Simulation summary

NiPtO₃ in R-3 | PBE | formation energy: -0.55 eV/atom